{"compound": "Al2SnTe4", "space_group": "I4", "method": "r2SCAN", "total magnetic moment per atom [μ_B/atom]": 0.00}
{"compound": "GaInSe2S", "space_group": "Cmc21", "method": "r2SCAN", "electronic part of the relative permittivity at the r²SCAN level": 7.23}